Simulation summary

GaAl5Sb6 (R3), neutral H interstitial, 48-atom cell, from the pure elements by r2SCAN+D3(BJ)+SOC (remark: doubtful: it includes the strain energy of another functional's geometry) -> defect formation enthalpy ΔH_f 1.4 eV
NaTlCdTe₂ (C2/m), neutral interstitial Li atom, vs. pure elements, 30 atoms/cell by SOGGA (remark: doubtful) -> defect formation enthalpy ΔH_f -0.4 eV